- CoPt₃Si₄Y₂ (P4̄m2): SevenNet-l3i5 (machine-learned potential) compression modulus 151 GPa
- stannite Cu₂SiTe₄Zn (I4̄2m), -3% equibiaxial strain in (110): HSE06 calculated bandgap 0.71 eV; vs expt.: unstrained Cu2SiTe4Zn (tetragonal, I-42m): band gap 1.47 eV